First-principles data

r²SCAN run on a-InGaZnO4 (low density, 5.53 g/cc), Ga atom (bonded to 5 O; 3.94 Å from the defect) at an O vacancy (charge 0; the missing O was bonded to 2 In and 1 Ga; nearest metals In at 1.5 Å, In at 2.0 Å, Ga at 2.9 Å, Ga at 3.2 Å and In at 3.2 Å) (remark: not checked against measurements; a learned potential made the glass; with the core hole its sign may differ) finished: initial-state chemical shift of the Ga 1s binding energy from its mean in the defect-free film = -0.29 eV, Ga 1s binding energy shift in the initial-state approximation, relative to the same atom without the defect = -0.08 eV
r²SCAN run on amorphous In-Ga-Zn oxide (In:Ga:Zn = 1:1:2), Ga atom (bonded to 6 O; 3.80 Å from the defect) at interstitial H (charge +1; as a hydroxyl; nearest metals Zn at 2.2 Å, Zn at 2.5 Å, In at 2.6 Å, In at 2.8 Å and In at 2.8 Å) (remark: not checked against measurements; a learned potential made the glass; without the cell's charged background, about 0.2 eV higher per unit of positive charge; with the core hole its sign may differ) finished: initial-state chemical shift of the Ga 1s binding energy from its mean in the defect-free film = -0.15 eV, Ga 1s binding energy shift in the initial-state approximation, relative to the same atom without the defect = 0.09 eV
r²SCAN run on amorphous In-Ga-Zn oxide (In:Ga:Zn = 3:1:2), Ga atom (bonded to 4 O; 3.84 Å from the defect) at interstitial H (charge +1; as a hydroxyl; nearest metals Zn at 2.5 Å, In at 2.5 Å, Zn at 2.7 Å, In at 2.8 Å and Ga at 3.5 Å) (remark: not checked against measurements; a learned potential made the glass; includes a lasting rearrangement of the glass; without the cell's charged background, about 0.2 eV higher per unit of positive charge; with the core hole its sign may differ) finished: initial-state chemical shift of the Ga 1s binding energy from its mean in the defect-free film = 0.23 eV, Ga 1s binding energy shift in the initial-state approximation, relative to the same atom without the defect = 0.18 eV
r²SCAN run on amorphous In-Ga-Zn-O (In:Ga:Zn = 1:4:1), Ga atom (bonded to 4 O; 2.54 Å from the defect) at an O vacancy (charge +2; the missing O was bonded to 1 In and 2 Ga; nearest metals Ga at 2.1 Å, Ga at 2.3 Å, Ga at 2.5 Å, In at 2.9 Å and Ga at 2.9 Å) (remark: not checked against measurements; a learned potential made the glass; without the cell's charged background, about 0.2 eV higher per unit of positive charge; with the core hole its sign may differ) finished: initial-state chemical shift of the Ga 1s binding energy from its mean in the defect-free film = 0.43 eV, Ga 1s binding energy shift in the initial-state approximation, relative to the same atom without the defect = 0.22 eV
r²SCAN run on amorphous form of Ga2O3, Ga atom (bonded to 5 O; 2.84 Å from the defect) at interstitial H (charge +1; as a hydroxyl; nearest metals Ga at 2.3 Å, Ga at 2.3 Å, Ga at 2.8 Å, Ga at 2.8 Å and Ga at 3.2 Å) (remark: not checked against measurements; a learned potential made the glass; without the cell's charged background, about 0.2 eV higher per unit of positive charge; with the core hole its sign may differ) finished: initial-state chemical shift of the Ga 1s binding energy from its mean in the defect-free film = -0.12 eV, Ga 1s binding energy shift in the initial-state approximation, relative to the same atom without the defect = 0.08 eV
r²SCAN run on amorphous In-Ga-Zn-O (In:Ga:Zn = 4:1:1), Ga atom (bonded to 4 O; 2.24 Å from the defect) at interstitial H (charge -1; as H on metal; nearest metals Zn at 1.7 Å, In at 2.1 Å, Ga at 2.2 Å, In at 3.2 Å and In at 3.7 Å) (remark: not checked against measurements; a learned potential made the glass; usually not the lowest form at this charge; includes a lasting rearrangement of the glass; without the cell's charged background, about 0.2 eV higher per unit of positive charge; with the core hole its sign may differ) finished: initial-state chemical shift of the Ga 1s binding energy from its mean in the defect-free film = 0.25 eV, Ga 1s binding energy shift in the initial-state approximation, relative to the same atom without the defect = 0.26 eV
r²SCAN run on amorphous In-Ga-Zn-O (In:Ga:Zn = 1:3:2), Ga atom (bonded to 4 O; 3.16 Å from the defect) at an O vacancy holding one H (charge -1; as H on metal; the missing O was bonded to 1 Ga and 3 Zn; nearest metals Ga at 1.6 Å, Zn at 1.6 Å, Ga at 2.0 Å, Ga at 3.2 Å and Ga at 3.3 Å) (remark: not checked against measurements; a learned potential made the glass; it may ionize in a larger cell; metals trap two of the electrons, and in HSE06 such forms are almost never as stable as charge +1; without the cell's charged background, about 0.2 eV higher per unit of positive charge; with the core hole its sign may differ) finished: initial-state chemical shift of the Ga 1s binding energy from its mean in the defect-free film = -0.03 eV, Ga 1s binding energy shift in the initial-state approximation, relative to the same atom without the defect = -0.09 eV
r²SCAN run on amorphous indium-gallium oxide (2:1 In:Ga), Ga atom (bonded to 4 O; 3.36 Å from the defect) at an O vacancy (charge +2; the missing O was bonded to 3 In and 1 Ga; nearest metals Ga at 2.1 Å, In at 2.4 Å, In at 2.6 Å, Ga at 3.2 Å and In at 3.3 Å) (remark: not checked against measurements; a learned potential made the glass; without the cell's charged background, about 0.2 eV higher per unit of positive charge; with the core hole its sign may differ) finished: initial-state chemical shift of the Ga 1s binding energy from its mean in the defect-free film = 0.23 eV, Ga 1s binding energy shift in the initial-state approximation, relative to the same atom without the defect = 0.10 eV
r²SCAN run on amorphous In-Ga-Zn-O (In:Ga:Zn = 10:1:1), Ga atom (bonded to 4 O; 3.80 Å from the defect) at an O vacancy (charge 0; the missing O was bonded to 3 In; nearest metals In at 1.4 Å, In at 2.1 Å, In at 2.2 Å, In at 3.2 Å and In at 3.6 Å) (remark: not checked against measurements; a learned potential made the glass; with the core hole its sign may differ) finished: initial-state chemical shift of the Ga 1s binding energy from its mean in the defect-free film = -0.24 eV, Ga 1s binding energy shift in the initial-state approximation, relative to the same atom without the defect = -0.05 eV
r²SCAN run on amorphous In-Ga-Zn oxide (In:Ga:Zn = 2:1:2), Ga atom (with a share of the trapped electrons; neighbours O at 1.90, 1.91 and 1.92 Å; nearest metal Ga at 2.57 Å; 1.36 Å from the defect) at an O vacancy (charge 0; the missing O was bonded to 2 Ga and 1 Zn; nearest metals Ga at 1.4 Å, Ga at 1.7 Å, Zn at 2.0 Å, Zn at 3.0 Å and In at 3.2 Å) (remark: not checked against measurements; a learned potential made the glass; with the core hole its sign may differ) finished: initial-state chemical shift of the Ga 1s binding energy from its mean in the defect-free film = 0.45 eV, Ga 1s binding energy shift in the initial-state approximation, relative to the same atom without the defect = 0.27 eV
r²SCAN run on amorphous gallium-zinc oxide (1:2 Ga:Zn), Ga atom (bonded to 4 O; 3.51 Å from the defect) at interstitial H (charge -1; as H on metal; nearest metals Zn at 1.7 Å, Zn at 1.7 Å, Zn at 2.6 Å, Ga at 2.6 Å and Zn at 3.4 Å) (remark: not checked against measurements; a learned potential made the glass; usually not the lowest form at this charge; without the cell's charged background, about 0.2 eV higher per unit of positive charge; with the core hole its sign may differ) finished: initial-state chemical shift of the Ga 1s binding energy from its mean in the defect-free film = -0.01 eV, Ga 1s binding energy shift in the initial-state approximation, relative to the same atom without the defect = -0.07 eV
r²SCAN run on amorphous indium-gallium oxide (1:1 In:Ga), Ga atom (bonded to 5 O; 2.95 Å from the defect) at interstitial H (charge +1; as a hydroxyl; nearest metals In at 2.7 Å, In at 2.7 Å, In at 2.9 Å, Ga at 2.9 Å and In at 3.0 Å) (remark: not checked against measurements; a learned potential made the glass; without the cell's charged background, about 0.2 eV higher per unit of positive charge; with the core hole its sign may differ) finished: initial-state chemical shift of the Ga 1s binding energy from its mean in the defect-free film = -0.20 eV, Ga 1s binding energy shift in the initial-state approximation, relative to the same atom without the defect = 0.08 eV